Simulation summary

perovskite superlattice with CaTiO3 and CaHfO3 layered parallel to the (110) plane, period of 1 + 1 cation planes, relaxed to zero stress by r2SCAN+rVV10 (remark: not checked against measurements) => formation energy relative to 0.5 perovskite CaTiO3 + 0.5 perovskite CaHfO3 80.9 meV per formula unit